{"formula": "Sr2SbTaO6", "sg": "#12", "case": "6 GPa", "xc": "DFT-PBEsol", "enthalpy relative to the R-3 phase [meV per atom]": -2.910}